crystal, space group, case, theory, remark, result
hexagonal HfV2, P6_3/mmc, (0001) face, r²SCAN, -, surface energy σ 2.10 J m⁻²
hexagonal Cl2Sc, P6_3/mmc, -, HSE06, -, theoretical minimum direct energy gap 1.57 eV
hexagonal AgAl3Au2O15Y6, P-62m, -, r²SCAN, -, ρ 6.04 g/cm3; E_coh 6.30 eV atom⁻¹
triclinic CaO12Sn3Ti4, P-1, -, PBEsol, -, bulk modulus B 56 GPa
orthorhombic Rh3Sc4Sn, Amm2, -, r²SCAN, -, ρ 6.81 g/cm3; formation energy with respect to competing phases 141 meV/atom; E_coh 5.31 eV atom⁻¹; electronic density of states at the Fermi level N(E_F) 0.41 per eV per atom
cubic N8Sc6W, Fm-3m, -, r²SCANh, -, magnetic moment per atom 0.00 μ_B/atom
cubic As4S6, Fd-3m, As(S) defect, "the study of a defect (r²SCAN+rVV10, along one configuration coordinate)", -, full width at half maximum of the defect emission at 300 K 0.37 eV; Huang–Rhys parameter S of the defect center 23.0
tetragonal Ge2NTi2Y2, I4/mmm, -, r²SCAN, -, volume per atom 18.2 Å³ per atom
Ti2CO, R-3m, (10-17) surface, r²SCAN, -, electron work function 3.33 eV
hexagonal Ge2Pd6Te, P-62c, (10-12) face, RPBE, -, CO adsorption energy (RPBE) -0.98 eV
cubic Bi4Ca3Ni3, I-43d, -, HSE06, -, theoretical electronic band gap 0.00 eV
orthorhombic C2MoN2WZr4, Pmma, -, r²SCAN, -, bulk modulus B 252 GPa
Pr2NiSn6, Cmmm, "(150) surface, no spin", r²SCAN, -, surface energy σ 0.89 J m⁻²
BiAuO2, Cmcm, -, r²SCANh, -, magnetic moment per atom 0.00 μ_B/atom
cubic CuGeIr2, Fm-3m, -, PBEsol, -, formation enthalpy -0.10 eV atom⁻¹
tetragonal C2RuTh, P4_1, -, r²SCAN, -, bulk modulus B 195 GPa
Mg2BeS3, Cmc21, -, HSE06, -, theoretical electronic band gap 4.90 eV
trigonal Bi4O12Th, P-31m, (0001) face, "HSE06, as a correction to r²SCAN+rVV10", -, "ionization potential from the HSE06 hybrid functional 10.03 eV; EA (HSE06, most stable surface) 7.45 eV"
CaThN2, I41/amd, -, r²SCAN, -, volume per atom 16.7 Å³ per atom
AlNZr2 MAX phase, -, "Vac(Al)^× defect, Al-rich growth conditions", r²SCAN, -, formation energy E_f 3.09 eV
monoclinic SSc2Se2, C2/m, -, r²SCANh, -, theoretical minimum direct energy gap 2.38 eV; theoretical electronic band gap E_g with SOC included 1.46 eV; ρ 4.02 g/cm3; formation energy with respect to competing phases 8 meV/atom
Ta2Pd2C, P-3m1, "(0001) surface, slab: large", r²SCAN, -, adsorption energy E_ads of F at the r2SCAN level -0.17 eV
orthorhombic As4Ba2Ca, Fdd2, (010) face, r²SCAN, "on (010), N next to Ba and Ca, H to As and Ca", "dissociative adsorption barrier of gas-phase NH3 (r2SCAN) 0.16 eV; E_a(NH3* dissociation, r2SCAN) 0.87 eV; r²SCAN transition state energy for dissociative chemisorption of NH3 0.16 eV"
rhombohedral Al17H3P18, R3m, -, "derived from HSE06, and from the study of doping limits (r²SCAN, against HSE06's band edges)", -, separation of the n-type and p-type Fermi-level pinning energies 0.57 eV